Calculated properties

compound  case  method  remark  thermodynamic transition level ε(+2/+1) relative to the 4H-SiC valence band maximum [eV]
near-interface V_O at the 4H-SiC(11-20)/SiO2 interface  3.0 Å from interface 2 in a-SiO2, coordinated by 2 Si  r2SCAN meta-GGA  one site in one model; a metastable level in HSE06; the same calculation in HSE06 missed its lab check  0.15